Calculated properties

* GaCaSiH in P3m1: r2SCAN directionally averaged hole effective mass (harmonic mean) 0.392 m_e
* titanium vanadium iodide TiVI₆ in P3̄1m: PBE+D3(BJ) lattice parameter along the a axis 6.966 Å, c 6.472 Å, density 5.252 g/cm3, average nearest-neighbor distance 2.755 Å, minimum first-shell coordination distance d_min of I 2.754 Å, maximum first-shell I–neighbour separation r_max 2.756 Å